Simulation summary

According to HSE06 on r2SCAN+rVV10 geometries, a (001)-oriented SrTiO3/CaHfO3 perovskite superlattice (1 and 1 cation planes in turn, stress-free) (remark: not checked against measurements) has an energy measured from the phase-separated perovskites 0.5 SrTiO3 + 0.5 CaHfO3 of 126.1 meV per formula unit.